First-principles data

With HSE06, we obtain for NaScZr₂Se₆ [P-31m, no. 162] a calculated direct band gap of 2.21 eV.
With r²SCAN+U, we obtain for MnH₂F₄ [Fdd2, no. 43] a calculated direct band gap of 4.76 eV.